LiO (P63/mmc, hexagonal), wurtzite starting geometry
functional: MS2
density of states within about 0.2 eV of the Fermi energy: 1.076 states/eV per atom
ΔE relative to P63/mmc: 674.5 meV/atom

RuAlTa (Pmma, orthorhombic)
functional: SCAN+rVV10
volume: 15.2 Å³ per atom

NbAg5Zn4 (P4/mmm)
functional: PET-OMat-S (machine-learned potential)
ΔE_f: 0.01 eV/atom

CuAgRuCo (Pmm2, orthorhombic)
functional: PBEsol+SOC
density of states within about 0.2 eV of the Fermi energy: 1.123 states/eV per atom
maximum local spin moment: 1.569 μ_B
maximum magnitude of the site-projected orbital moment: 0.140 μ_B

ordered Mg0.25Zn0.75O (Cm, monoclinic)
functional: r2SCAN meta-GGA
electron band mass: 0.25 mₑ

Al6TiNi3Pt2 (Amm2, orthorhombic), +2.25% [100] uniaxial strain, lateral dimensions fixed
functional: DFT-LDA
remark: doubtful: the average over energy may be far from the value at the Fermi level itself, and can even change the other way
density of states within about 0.4 eV of the Fermi energy: 0.480 states/eV per atom

NbK3O2SeS (Cmc21, orthorhombic)
functional: HSE06 hybrid DFT
ΔE_f: -1.83 eV/atom

Sr2MgHgAs4 (I-4m2)
functional: AM05
remark: doubtful: it includes the strain energy of another functional's geometry
ΔE_f: -0.78 eV/atom

InIr2B (Cmcm, orthorhombic), -0.5% strain applied along the [010] axis
functional: r2SCAN meta-GGA
energy difference ΔE with respect to the unstrained lattice: 0.291 meV/atom
σ (uniaxial, tension positive): -1.310 GPa

InTlCl6 (C2, monoclinic), (001) biaxial strain, ε = -2.4%
functional: M05
theoretical VBM–CBM gap: 4.99 eV

Zn2HgCd2Te5 (R3m, rhombohedral)
functional: HSE12
theoretical VBM–CBM gap: 1.41 eV

ordered Ge0.2Si0.8 (I41/amd, tetragonal)
functional: r2SCAN meta-GGA
volume: 20.6 Å³ per atom